Computed values

formula & space group & system & theory & result \\
\hline
BaAl2ZrO6 & P21/c & +2.4% (001) biaxial strain & rigid-ion Morse (force field) & elastic strain energy 7.678 meV per atom; ⟨σ∥⟩ (tension positive) 3.823 GPa \\
Hf2TiPd2Ni2Sb4 & Pm & under 4 GPa & HSE06 & density of states within about 0.4 eV of the Fermi energy 0.222 states/eV per atom \\